First-principles data

We ran DD-PBE0 on HSE06 geometries on the (Lu_Hf + Li_i) complex in monoclinic hafnium oxide in No. 14 (charge +1, spin 1/2, about C1 symmetry, nucleus: Hf with 7 O at 2.04 to 2.22 Å, 2.14 Å from the atom with the most spin) (remark: the isotropic part lacks core polarization) and found that its isotropic component of the ¹⁷⁷Hf hyperfine tensor is -18.4 MHz and its ¹⁷⁷Hf anisotropic hyperfine parameter b (A∥ = a + 2b) is -0.71 MHz.
We ran PBEsol on HSE06 geometries on the (Y_Hf + Y_Zr) complex in ordered Hf0.5Zr0.5O2 in No. 7 (polar orthorhombic phase, Hf and Zr in alternate (001) planes, charge -1, spin 1/2, about C1 symmetry, nucleus: Hf with 7 O at 2.05 to 2.21 Å, 2.16 Å from the atom with the most spin) (remark: this charge is never the stable one; the isotropic part lacks core polarization) and found that its isotropic component of the ¹⁷⁷Hf hyperfine tensor is -15.3 MHz and its ¹⁷⁷Hf anisotropic hyperfine parameter b (A∥ = a + 2b) is 0.45 MHz.